Computed values

Crystal	Space group	Case	Theory	Result
HfNb5	C2/m	uniaxial strain ∥ [100]: -1.5%, transverse dimensions constant	r2SCAN+SOC	density of states within about 0.2 eV of the Fermi level 1.394 states/eV per atom
BrSeV	P21/m	at a pressure of 4 GPa	r2SCAN+D3(BJ)	net magnetic moment 0.67 μB/atom